triclinic Cu3 Nb2 O8 [P-1, triclinic], W(Nb) defect, 1 of 4 replaced; HISS (remark: not the ground state); theoretical gap between filled and empty levels 0.000 eV; net spin moment of the cell 5 μB; largest spin moment on one atom 0.789 μB
monoclinic S2 Sb6 Te7 [C2/m, monoclinic], I(Te) defect (site 2 of 4), 1 of 21 replaced; r2SCAN+D3(BJ); theoretical gap between filled and empty levels 0.000 eV
rhombohedral As4 Ga3 In5 P4 [R3m, rhombohedral], Sb(P) defect (site 3 of 4), 1 of 12 replaced; DFT (PBEsol) (remark: doubtful: it relaxed to a cell whose proportions differ from the given one's by over 8%); theoretical gap between filled and empty levels 0.000 eV
coloradoite (mercury(II) telluride), I(Te) defect, doped with 12.5% iodine; hybrid DFT (HSE06); theoretical gap between filled and empty levels 0.000 eV
rhombohedral Fe1 La2 Li1 O6 [R-3, rhombohedral], Pt(Fe) defect, 1 of 4 replaced; hybrid DFT (HSE06) (remark: not the ground state); theoretical gap between filled and empty levels 1.109 eV; net spin moment of the cell 10 μB; largest spin moment on one atom 2.719 μB
trigonal Hg1 Mg3 Te6 Zn2 [P3m1, trigonal], Tl(Hg) defect, 1 of 4 replaced; r2SCANh; theoretical gap between filled and empty levels 0.000 eV
Cd2Hg2S3Te [Pm], neutral Cd-on-Hg antisite (next to 3 S and 1 Te), 32-atom cell; DFT (PBEsol); theoretical gap between filled and empty levels 0.000 eV
rutile titanium(IV) oxide, Co(Ti) defect, 1 of 16 replaced; DFT (PBEsol); theoretical gap between filled and empty levels 0.000 eV
triclinic Ag2 S3 Sn1 Te1 Zn1 [P1, triclinic], P(Te) defect, 1 of 4 replaced; optPBE-vdW (remark: doubtful: the moment doesn't fit the electron count, so bands are partly filled on this k-mesh); theoretical gap between filled and empty levels 0.000 eV
Ba3Sn2O7 [I4/mmm], V substituting for Sn, 1 in 4; N12-SX; theoretical gap between filled and empty levels 3.046 eV; net spin moment of the cell 1 μB; largest spin moment on one atom 0.928 μB
orthorhombic Ga2 N4 Sn1 Zn1 [Pmm2, orthorhombic], Pb(Sn) defect, 1 of 4 replaced; HISS; theoretical gap between filled and empty levels 1.550 eV
monoclinic Pb4 S5 Se1 Sn2 [Pm, monoclinic], P(S) defect (site 1 of 5), 1 of 20 replaced; r2SCAN+rVV10; theoretical gap between filled and empty levels 0.000 eV
stannite Cu2ZnSiTe4 [I-42m], Mo substituting for Zn, 1 in 4; PBE0-1/3 (remark: doubtful: the moment doesn't fit the electron count, so bands are partly filled on this k-mesh); theoretical gap between filled and empty levels 0.000 eV; net spin moment of the cell 2.25 μB; largest spin moment on one atom 1.979 μB
triclinic Al1 As2 In2 Sb1 [P1, triclinic], neutral V(In) defect (site 2 of 4), periodic cell with 24 atoms; hybrid DFT (HSE06); theoretical gap between filled and empty levels 0.000 eV
trigonal As1 Ga3 N1 P1 [P3m1, trigonal], neutral V(Ga) defect (site 4 of 6), periodic cell with 36 atoms; hybrid DFT (HSE06); theoretical gap between filled and empty levels 0.000 eV; largest spin moment on one atom 0.823 μB
Hf3ZrSSe7 [P3m1], Bi substituting for Se (site 7 of 7), 1 in 21; r2SCAN+D3(BJ); theoretical gap between filled and empty levels 0.000 eV
trigonal Ge1 Si3 [P3m1, trigonal], Al(Si) defect (site 3 of 6), 1 of 24 replaced; hybrid DFT (HSE06); theoretical gap between filled and empty levels 0.000 eV
cubic Cd1 Lu4 Pt1 [F-43m, cubic], neutral V(Cd) defect, periodic cell with 24 atoms; SOGGA; theoretical gap between filled and empty levels 0.000 eV
Se1 Sn2 Te2, 2D slab; hybrid DFT (HSE06); theoretical gap between filled and empty levels 0.000 eV
trigonal Al4 As6 B1 In1 [P3m1, trigonal]; PBE0-1/3; theoretical gap between filled and empty levels 1.447 eV
trigonal C4 Nb1 Ta6 V1 [P3m1, trigonal], neutral vanadium-on-niobium antisite, periodic cell with 48 atoms; hybrid DFT (HSE06); theoretical gap between filled and empty levels 0.000 eV
rhombohedral Be2 Mg1 S5 Zn2 [R3m, rhombohedral], Al(Zn) defect (site 2 of 2), 1 of 6 replaced; DD-r2SCANH; theoretical gap between filled and empty levels 0.000 eV
Cd2HgO3 [R-3m], Bi substituting for Cd, 1 in 8; DFT (r2SCAN) (remark: doubtful); theoretical gap between filled and empty levels 0.000 eV
monoclinic F11 Na1 V1 Zr2 [C2/m, monoclinic], S(F) defect (site 4 of 5), 1 of 22 replaced; LC-ωPBE; theoretical gap between filled and empty levels 4.690 eV; net spin moment of the cell 5 μB; largest spin moment on one atom 2.366 μB